formula  symmetry  case  method  result
Nb2SSe2Te  P3m1  biaxially strained by -0.5% in the (0001) plane  optB88-vdW  density of electronic states g(E) within roughly 0.2 eV on either side of the Fermi level 1.022 states/eV per atom; strain energy per atom 0.602 meV atom⁻¹; mean in-plane stress (negative in compression) -0.882 GPa
PdCo  R-3m  -  DFT-LDA  V/N 12 A^3/atom